Computed values

| Compound | Space group | Theory | Result |
|---|---|---|---|
| Cu7Hf2 | C2/m | DFT-r2SCAN | unscreened intraband plasma energy 3.73 eV; minimum principal-axis bare plasma energy ħω_p,min 3.20 eV; lowest plasmon energy 14.83 eV; plasmonic quality factor −ε1/ε2 at 633 nm 0.36; solar absorptance at zero transmittance 37 %; luminous transmittance of a 10 nm thick film 26 % |
| ytterbium borate | R-3c | DFT-r2SCAN | theoretical smallest direct band-gap energy Eg,dir 0.81 eV; theoretical energy gap including spin-orbit interaction 0.70 eV |
| Ru2Tm5 | C2/c | DFT-r2SCAN | modulus of rigidity 30.1 GPa; modulus of elasticity in tension 79.1 GPa; Poisson's ratio ν 0.31; crystal density 10.2 g cm⁻³; bulk modulus B 69.7 GPa; universal anisotropy factor AU 0.44 |
| Pd4Sc5Zr | P4/mmm | DFT-r2SCAN | Drude plasma energy ħΩ_p 4.78 eV; RMS Fermi velocity 4.97 ×10⁵ m/s; ρλ 11.4 ×10⁻¹⁶ Ω m²; smallest principal plasma frequency 3.07 eV; maximum plasma energy ħω_p 5.43 eV; ρλ along the most favorable axis 9.25 ×10⁻¹⁶ Ω m² |
| Hf2RuZn | P4/mmm | DFT-r2SCAN | unscreened intraband plasma energy 3.18 eV; minimum principal-axis bare plasma energy ħω_p,min 2.99 eV; lowest plasmon energy 6.28 eV; solar absorptance at zero transmittance 45 %; luminous transmittance of a 10 nm thick film 20 %; hyperbolic bandwidth 0.00 eV |
| Al2Pt3Rh | Pmc2_1 | DFT-r2SCAN | unscreened intraband plasma energy 3.38 eV; minimum principal-axis bare plasma energy ħω_p,min 2.92 eV; lowest plasmon energy 21.73 eV; plasmonic quality factor −ε1/ε2 at 633 nm 0.12; solar absorptance at zero transmittance 39 %; luminous transmittance of a 10 nm thick film 21 % |
| AuC2ZnZr4 | P-6m2 | DFT-r2SCAN | avg. Im ε_inter for λ from 800 to 2500 nm 38 |
| C2GeSbTa4 | P-6m2 | DFT-r2SCAN | interband ε2 at 0.5 eV 34; interband ε2 at 0.75 eV 32; interband ε2 at 1 eV 34; interband ε2 at 1.25 eV 28; interband ε2 at 1.5 eV 32; interband ε2 at 2 eV 21 |